Calculated properties

With DFT (r2SCAN), we obtain for an Pd atom inserted into amorphous ZrB2 (relaxed from the largest voids, mean over sites) (remark: a learned potential made the glass) a q_Bader(Pd) at the lowest-barrier saddle point of -0.81 e, a Bader atomic volume of Pd at the saddle point of the lowest-barrier jump of 18.6 Å^3, a Pd magnetic moment at the saddle point of the easiest hop of 0 μ_B and a shortest interatomic distance to Pd at the saddle point of the minimum-barrier jump of 2.05 angstrom.
With r2SCAN on r2SCAN+rVV10 geometries, we obtain for a surface Pd atom (bonded to 9 Pd, and to Ti of the adsorbate; level with the adsorbate-free surface's top heavy atom; one of 3 alike) beside the adsorbed product of the step TiCl4 → TiCl3* + Cl* on bare Pd(111) (coverage 0.95 per nm²) (remark: the product may have lower forms) a ground-state q_Bader(Pd) of -0.13 e and a Bader charge of Pd with the core hole (hole charge included) of 0.09 e.
With DFT (r2SCAN), we obtain for a substitutional Pd impurity at the B site (Pd_B) in niobium boride NbB2 (P6/mmm) a Bader charge on Pd of -1.20 e, a Pd magnetic moment of 0 μ_B, an Ω_rel of 14.0 Å^3, a d_min(Pd-B) of 2.01 angstrom and a d_min(Pd-Nb) of 2.61 angstrom.